compound	symmetry	functional	result
LiSbS<sub>2</sub>	C2/c	r2SCAN	Pugh's ductility index (B/G) 1.81; longitudinal sound velocity 3.80 km s⁻¹; shear-wave speed c<sub>s</sub> 2.14 km s⁻¹; mean sound velocity v<sub>m</sub> 2.38 km s⁻¹; Debye characteristic temperature 255 K; κ<sub>L</sub>,min 0.58 W/(m·K)
Cu3TiTe2Se2	Cmm2	r2SCAN	N(E<sub>F</sub>) including spin-orbit coupling 0.67 per eV per atom